formula  symmetry  method  remark  alloy formation enthalpy from the Fm-3m parent compounds Li2S and Na2S [meV/atom]
cubic Li3NaS2  Pn-3m, cubic  r2SCAN  doubtful: it includes the strain energy of another functional's geometry  65.74